[DFT-r2SCAN] CrMoO6 in P4mm, no. 99 (remark: doubtful: it relaxed to a cell whose proportions differ from the given one's by over 8%): volume = 13.7 Å³/atom